First-principles data

formula; case; functional; remark; result
gaseous SeO(OH)2; name: dihydroxooxoselenium; CCSD(T)//ωB97X-D3(BJ); not checked against measurements; "vertical ionisation energy (VIE) 11.04 eV; first adiabatic ionization energy 10.65 eV; AEA to a weakly bound anionic complex of fragments 1.87 eV; anion vertical detachment energy (anion consists of loosely bound fragments) 2.54 eV"
gaseous ZrCpCl2; name: dichloro(cyclopentadienyl)zirconium; PBE0-D3(BJ)//ωB97X-D3(BJ); not checked against measurements; "vertical ionisation energy (VIE) 6.95 eV; first adiabatic ionization energy 6.87 eV; VEA 0.67 eV"
gaseous ClF4; name: chlorine tetrafluoride; CCSD(T)//ωB97X-D3(BJ); not checked against measurements; "vertical ionisation energy (VIE) 12.46 eV; first adiabatic ionization energy 11.00 eV; VEA 3.94 eV; electron affinity E(optimized neutral) − E(optimized anion) 5.46 eV; anion VDE 6.40 eV"
gaseous BBr3(CO); name: tribromo(carbonyl)boron; ωB97M-V//ωB97X-D3(BJ); not checked against measurements; "vertical ionisation energy (VIE) 10.20 eV; first adiabatic ionization energy 9.80 eV; VEA 0.71 eV; electron affinity E(optimized neutral) − E(optimized anion) 1.85 eV; anion VDE 3.10 eV"
gaseous GaCl2Br; name: bromodichlorogallium; ωB97M-V//ωB97X-D3(BJ); -; vertical ionisation energy (VIE) 11.25 eV
gaseous GaH2(OtBu); name: (tert-butoxo)dihydridogallium; r2SCAN-D4//ωB97X-D3(BJ); "not checked against measurements; an electronic state is unsure"; vertical ionisation energy (VIE) 9.39 eV
gaseous ScMe3; name: trimethylscandium; CCSD(T)//ωB97X-D3(BJ); not checked against measurements; "vertical ionisation energy (VIE) 8.99 eV; first adiabatic ionization energy 8.23 eV; VEA 0.44 eV; electron affinity E(optimized neutral) − E(optimized anion) 0.71 eV; anion VDE 0.84 eV"
gaseous SnH2(OMe); name: dihydrido(methoxo)tin; CCSD(T)//ωB97X-D3(BJ); not checked against measurements; "vertical ionisation energy (VIE) 8.14 eV; first adiabatic ionization energy 7.29 eV; VEA 1.51 eV; electron affinity E(optimized neutral) − E(optimized anion) 2.22 eV; anion VDE 2.78 eV"